formula & space group & case & theory & remark & result & experiment \\
\hline
InCuSSe & Pmm2 & - & DFT-PBEsol & without LO-TO splitting & maximum zone-center phonon frequency (no LO-TO splitting) 282 1/cm & - \\
Fe2PtPdNi4 & Pmmm & +2% biaxial strain in the (001) plane & DFT-PBE & - & near-Fermi-level density of states (DOS, window half-width ≈ 0.2 eV) 0.734 states/eV per atom; spin polarization ratio near the Fermi energy -60.42 %; largest on-site spin moment 3.091 Bohr magnetons & - \\
magnesium palladium telluride (MgPdTe$_{4}$) & P2$_{1}$/c & - & rSCAN & - & near-Fermi-level density of states (DOS, window half-width ≈ 0.4 eV) 0.430 states/eV per atom & - \\
Fe3NiB4 & Cm & +1% uniaxial strain along [100] & DFT-PBEsol & - & net magnetization 0.2 μB/atom & - \\
GaIn$_{3}$Te$_{2}$Se$_{2}$ & P3m1 & -4.5% uniaxial strain along [1-100], other dimensions held & PBE+D3(BJ) & - & mean nearest-neighbor separation 2.672 Å; d$_{min}$(Ga–first shell) 2.609 Å; maximum first-shell bond length around gallium 2.669 Å & - \\
Sn$_{3}$TiS$_{3}$Se$_{5}$ & Pm & - & PBE+D3(BJ) & - & ρ 5.277 g/cm3; mean nearest-neighbor separation 2.588 Å; lattice parameter along the a axis 6.494 Å; unit-cell parameter b 3.709 Å; cell length c 11.69 Å; ∠(a, c) of the conventional cell 90.54 deg & - \\
tungsten vanadium nitride (WVN$_{2}$) & P$\bar{3}$m1 & - & DFT-r2SCAN & - & near-Fermi-level density of states (DOS, window half-width ≈ 0.2 eV) 0.475 states/eV per atom; average Fermi velocity 5.063 10⁵ m/s & - \\
Ag5CuIn2 & Pm & - & PBE+D3(BJ) & - & near-Fermi-level density of states (DOS, window half-width ≈ 0.2 eV) 0.318 states/eV per atom & - \\
perovskite-type Rh$_{3}$GdB & - & +1.5% shear strain between [110] and [001] & MACE-MPA-0 (machine-learned potential) & - & E$_{strain}$ 0.573 meV/atom; τ 0.813 GPa & - \\
MnS$_{2}$ (manganese disulfide) & Pa$\bar{3}$ & no spin & DFT (LDA) & - & energy referenced to the solution from a ferromagnetic initial guess 147.7 meV per Mn atom & - \\
RuPtIr2Si8 & P2/m & at 2.5 GPa & revTPSS & - & near-Fermi-level density of states (DOS, window half-width ≈ 0.4 eV) 0.351 states/eV per atom & - \\
SrScFeMnO6 & R3 & - & PET-OMat-S (machine-learned potential) & - & cell volume per atom 11 Å^3/atom & - \\
intermetallic VFe$_{2}$Al & Fm$\bar{3}$m & - & DFT-r2SCAN & doubtful: it includes the strain energy of another functional's geometry & E$_{f}$ -0.3 eV/atom & - \\
BaPI & Cc & - & DFT-PBE & - & lattice parameter along the a axis 10.14 Å; unit-cell parameter b 5.082 Å; cell length c 9.662 Å; ρ 4.442 g/cm3; mean nearest-neighbor separation 2.874 Å; ∠(a, c) of the conventional cell 117.6 deg & - \\
Ti$_{6}$BSn$_{2}$ & P$\bar{6}$2m & - & WC & - & near-Fermi-level density of states (DOS, window half-width ≈ 0.2 eV) 0.670 states/eV per atom & - \\
GaAl2As2Sb & P3m1 & on the lattice of GaAl2P2Sb & DFT (LDA) & doubtful: differences from other cells or methods may come from unequal k-meshes, smearings or other settings & Hill-averaged shear modulus G$_{H}$ 36.36 GPa; polycrystalline Young's modulus (Hill) 96.16 GPa; second-order elastic constant C$_{11}$ 145.2 GPa; second-order elastic constant C$_{12}$ 64.46 GPa; second-order elastic constant C$_{13}$ 57.36 GPa; second-order elastic constant C$_{33}$ 163.7 GPa & - \\
intermetallic CuMo & Cmmm & on the lattice of TiMo & DFT-PBE & - & mean nearest-neighbor separation 2.674 Å; mean distance d$_{avg}$ of the 14 nearest atoms from the Cu site 2.932 Å & - \\
β-Sn & I41/amd & +2% biaxial strain in the (001) plane & DFT-PBEsol & without LO-TO splitting & maximum zone-center phonon frequency (no LO-TO splitting) 118 1/cm & Sn (β-Sn, I41/amd): highest zone-centre phonon = 126.6 cm⁻¹ (Γ5 mode, zero-pressure value of fit to pressure data, Raman spectroscopy) \\
intermetallic InGaBi$_{2}$ & P4/mmm & +1.5% biaxial strain in the (001) plane & DFT (LDA) & - & computed E$_{gap}$ 0.0 eV & - \\
B1 sodium fluoride & - & +2% biaxial strain in the (111) plane & GW (G0W0@PBE) & - & computed minimum direct band gap 10.21 eV & unstrained NaF (Fm-3m): band gap = 11.9 eV \\
intermetallic PtIn$_{4}$ & Im$\bar{3}$m & - & DFT-r2SCAN & doubtful & near-Fermi-level density of states (DOS, window half-width ≈ 0.2 eV) 0.507 states/eV per atom & - \\
Mo$_{2}$SSe$_{3}$ & - & two-dimensional structure, +1.5% biaxial strain in its plane & GFN1-xTB (tight binding) & - & computed minimum direct band gap 1.183 eV & - \\
Ge$_{5}$SiN$_{8}$ & R$\bar{3}$m & - & HSE06@PBE & - & computed E$_{gap}$ 3.4 eV & - \\
B$_{2}$NP & P3m1 & at 6 GPa & PBE+D3(BJ) & - & computed E$_{gap}$ 0.0 eV & - \\